Simulation summary

rhombohedral Br1 Mo3 S3 in R$\bar{3}$, no. 148 by r2SCAN meta-GGA => ρ$_{calc}$ 5.53 g/cc, energy above the convex hull of competing phases 11 meV atom⁻¹, E$_{coh}$ 4.68 eV atom⁻¹, DOS at the Fermi level 0.63 per eV per atom
orthorhombic Co1 Ge1 Nb1 in Pnma, no. 62, treated as non-magnetic by r2SCAN meta-GGA => ρ$_{calc}$ 8.92 g/cc, E$_{coh}$ 5.43 eV atom⁻¹, DOS at the Fermi level 0.27 per eV per atom
alpha-PbO2-type GeO$_2$ in Pbcn, no. 60 by r2SCAN+rVV10 => ρ$_{calc}$ 6.38 g/cc, E$_{coh}$ 5.12 eV atom⁻¹; vs expt.: GeO2 (phase not stated): density 4.228 g/cm³ (298 K), cohesive energy 340.9 kcal/mol, or 4.928 eV per atom (atomization energy per formula unit)
orthorhombic F3 Hg1 K1 in Pnma, no. 62 by r2SCAN meta-GGA => ρ$_{calc}$ 5.73 g/cc, energy above the convex hull of competing phases 5 meV atom⁻¹, E$_{coh}$ 2.94 eV atom⁻¹
K2BiPaO6 in Pm-3m by r2SCAN meta-GGA => ρ$_{calc}$ 6.55 g/cc, energy above the convex hull of competing phases 36 meV atom⁻¹, E$_{coh}$ 5.03 eV atom⁻¹
orthorhombic Cs1 Hf4 Si10 Te2 Ti2 in Amm2, no. 38 by r2SCAN+rVV10 => ρ$_{calc}$ 6.93 g/cc, energy above the convex hull of competing phases 47 meV atom⁻¹, E$_{coh}$ 5.44 eV atom⁻¹, DOS at the Fermi level 0.26 per eV per atom
monoclinic As6 Ga1 In5 Te6 Zn6 in Pm, no. 6 by r2SCAN+rVV10 => ρ$_{calc}$ 5.64 g/cc, energy above the convex hull of competing phases 14 meV atom⁻¹, E$_{coh}$ 2.93 eV atom⁻¹
tetragonal Al4 In1 Rh6 Sn1 in P4/mmm, no. 123 by r2SCAN meta-GGA => ρ$_{calc}$ 9.25 g/cc, energy above the convex hull of competing phases 46 meV atom⁻¹, E$_{coh}$ 5.29 eV atom⁻¹, DOS at the Fermi level 0.25 per eV per atom
orthorhombic Ac1 Al2 N3 in Cmc2$_1$, no. 36 by r2SCAN meta-GGA => ρ$_{calc}$ 6.57 g/cc, energy above the convex hull of competing phases 36 meV atom⁻¹, E$_{coh}$ 5.69 eV atom⁻¹
Cd3PtS4 in P-43m by r2SCAN+rVV10 => ρ$_{calc}$ 5.77 g/cc, E$_{coh}$ 3.22 eV atom⁻¹, DOS at the Fermi level 0.207 per eV per atom
tetragonal S5 Si2 Sr1 in I$\bar{4}$2d, no. 122 by r2SCAN meta-GGA => ρ$_{calc}$ 2.65 g/cc, energy above the convex hull of competing phases -5 meV atom⁻¹, E$_{coh}$ 4.47 eV atom⁻¹
tetragonal ordered TiSiSb$_{0.5}$As$_{0.5}$ in P4mm, no. 99 by r2SCAN meta-GGA => ρ$_{calc}$ 5.73 g/cc, E$_{coh}$ 4.57 eV atom⁻¹, DOS at the Fermi level 0.395 per eV per atom
monoclinic B4 Ta1 W3 in Pm, no. 6 by r2SCAN meta-GGA => ρ$_{calc}$ 15.25 g/cc, energy above the convex hull of competing phases 21 meV atom⁻¹, E$_{coh}$ 7.55 eV atom⁻¹, DOS at the Fermi level 0.36 per eV per atom
tetragonal Ho1 Ir2 Si2 in P4/nmm, no. 129 by r2SCAN meta-GGA => ρ$_{calc}$ 12.24 g/cc, energy above the convex hull of competing phases 29 meV atom⁻¹, DOS at the Fermi level 0.43 per eV per atom
La6Ac2O10NF in P2/m by r2SCAN meta-GGA => ρ$_{calc}$ 7.17 g/cc, energy above the convex hull of competing phases 27 meV atom⁻¹, E$_{coh}$ 6.73 eV atom⁻¹
beta-MoSi$_2$ by r2SCAN meta-GGA => ρ$_{calc}$ 6.33 g/cc, E$_{coh}$ 5.43 eV atom⁻¹; vs expt.: density 6.32 g/cm³ (β, CrSi2 type)
rhombohedral Ir2 La3 in R$\bar{3}$m, no. 166 by r2SCAN meta-GGA => ρ$_{calc}$ 8.40 g/cc, energy above the convex hull of competing phases 44 meV atom⁻¹, E$_{coh}$ 5.90 eV atom⁻¹, DOS at the Fermi level 0.66 per eV per atom
monoclinic O14 Sn1 Ta2 Zr4 in C2/c, no. 15 by r2SCAN meta-GGA => ρ$_{calc}$ 6.86 g/cc, energy above the convex hull of competing phases 20 meV atom⁻¹, E$_{coh}$ 7.18 eV atom⁻¹
monoclinic Hf10 K1 La6 S20 Se6 in C2/m, no. 12 by r2SCAN meta-GGA => ρ$_{calc}$ 5.77 g/cc, E$_{coh}$ 5.79 eV atom⁻¹, DOS at the Fermi level 0.298 per eV per atom
monoclinic H2 Na1 O4 Sb1 in C2/m, no. 12 by r2SCAN+rVV10 => ρ$_{calc}$ 3.99 g/cc, energy above the convex hull of competing phases 27 meV atom⁻¹, E$_{coh}$ 4.02 eV atom⁻¹
rhombohedral Cs2 O12 Sb4 Sr1 in R$\bar{3}$, no. 148 by r2SCAN+rVV10 => ρ$_{calc}$ 5.37 g/cc, energy above the convex hull of competing phases 14 meV atom⁻¹, E$_{coh}$ 4.51 eV atom⁻¹
orthorhombic Co1 P1 Re1 in Pnma, no. 62 by r2SCAN meta-GGA => ρ$_{calc}$ 13.04 g/cc, energy above the convex hull of competing phases 83 meV atom⁻¹, E$_{coh}$ 5.52 eV atom⁻¹, DOS at the Fermi level 0.35 per eV per atom
Nd$_2$Ti$_2$O$_7$ pyrochlore by HSE06 hybrid DFT => ρ$_{calc}$ 6.04 g/cc, energy above the convex hull of competing phases 41 meV atom⁻¹; vs expt.: Nd2Ti2O7 (P21/m): density 5850 kg/m³, or 5.85 g/cm³
hexagonal GaS by r2SCAN meta-GGA => ρ$_{calc}$ 3.75 g/cc, energy above the convex hull of competing phases -94 meV atom⁻¹, E$_{coh}$ 3.67 eV atom⁻¹; vs expt.: density 3.86 g/cm³ (298 K)
rhombohedral In1 Sn1 Te3 in R3m, no. 160 by r2SCAN meta-GGA => ρ$_{calc}$ 6.16 g/cc, E$_{coh}$ 2.80 eV atom⁻¹, DOS at the Fermi level 0.357 per eV per atom
orthorhombic Ca2 Sn1 Sr1 Te4 in Fmm2, no. 42 by r2SCAN meta-GGA => ρ$_{calc}$ 4.84 g/cc, E$_{coh}$ 3.80 eV atom⁻¹
monoclinic Al16 Cu17 O42 Si4 in Cm, no. 8 by r2SCAN+U+rVV10 => ρ$_{calc}$ 4.74 g/cc, energy above the convex hull of competing phases 34 meV atom⁻¹, DOS at the Fermi level 0.11 per eV per atom
trigonal Cu1 Pt2 in P$\bar{3}$m1, no. 164 by r2SCAN meta-GGA => ρ$_{calc}$ 17.69 g/cc, energy above the convex hull of competing phases 33 meV atom⁻¹, E$_{coh}$ 5.21 eV atom⁻¹, DOS at the Fermi level 0.98 per eV per atom
hexagonal Cr1 N2 V1 in P$\bar{6}$m2, no. 187 by r2SCAN meta-GGA => ρ$_{calc}$ 6.43 g/cc, energy above the convex hull of competing phases 187 meV atom⁻¹, E$_{coh}$ 5.36 eV atom⁻¹, DOS at the Fermi level 0.32 per eV per atom
monoclinic Hg1 I32 In8 Sr3 in C2/m, no. 12 by optB86b-vdW => ρ$_{calc}$ 4.68 g/cc, energy above the convex hull of competing phases 35 meV atom⁻¹
tetragonal Ba2 F8 Li1 N1 O1 Th2 in I$\bar{4}$m2, no. 119 by r2SCAN+rVV10 => ρ$_{calc}$ 7.25 g/cc, energy above the convex hull of competing phases -23 meV atom⁻¹, E$_{coh}$ 6.20 eV atom⁻¹
orthorhombic Ni1 Sc1 Y2 in Pnma, no. 62 by r2SCAN meta-GGA => ρ$_{calc}$ 4.78 g/cc, energy above the convex hull of competing phases 35 meV atom⁻¹, E$_{coh}$ 4.43 eV atom⁻¹, DOS at the Fermi level 1.11 per eV per atom